Simulation summary

When Pmmn Cu3Al(100) with one adsorbed H atom per cell (92 Å² surface cell, with the a axis shorter than b) is calculated with LAK + Boltzmann transport (remark: the same calculation in r2SCAN missed its lab check on pure metals), the diffuseness 1 - p of electron scattering (share of drift momentum lost, 0 if specular) is 0.241, the added resistivity times thickness per surface of a thick film (averaged over current directions) is 4.26 μΩ cm nm, the added resistivity times thickness per surface of a thick film (current along [001]) is 3.87 μΩ cm nm, the added resistivity times thickness per surface of a thick film (current along [010]) is 4.65 μΩ cm nm, the diffuse-scattering cross-section per defect is 12.6 Å² and the rise in resistivity times thickness over the clean surface's, scaled to one defect per nm² is 2.23 μΩ cm nm. We ran PBEsol + Boltzmann transport on fcc Ir(111) with a thin SiO₂ capping layer generated by melt-quench (film areal density 38×10¹⁴ cm⁻², averaged over 2 structural models, A = 102 Å²) (remark: the same calculation in r2SCAN missed its lab check; a learned potential made the layer) and found that its diffuseness 1 - p of electron scattering (share of drift momentum lost, 0 if specular) is 0.834 and its added resistivity times thickness per surface of a thick film is 4.90 μΩ cm nm. When fcc Ir(111) with a thin IrO₂ capping layer generated by melt-quench (film areal density 41×10¹⁴ cm⁻², averaged over 2 structural models, A = 102 Å²) is calculated with LAK + Boltzmann transport (remark: the same calculation in r2SCAN missed its lab check; a learned potential made the layer), the diffuseness 1 - p of electron scattering (share of drift momentum lost, 0 if specular) is 0.822 and the added resistivity times thickness per surface of a thick film is 4.86 μΩ cm nm. When hcp Ru(11-20) with one adsorbed Ti atom per cell (80 Å² surface cell) is calculated with r2SCAN + Boltzmann transport (remark: this method missed its lab check), the diffuseness 1 - p of electron scattering (share of drift momentum lost, 0 if specular) is 0.717, the added resistivity times thickness per surface of a thick film (averaged over current directions) is 5.52 μΩ cm nm, the added resistivity times thickness per surface of a thick film (current along [0001]) is 3.04 μΩ cm nm, the added resistivity times thickness per surface of a thick film (current along [1-100]) is 8.01 μΩ cm nm, the diffuse-scattering cross-section per defect is 7.1 Å² and the rise in resistivity times thickness over the clean surface's, scaled to one defect per nm² is 0.55 μΩ cm nm.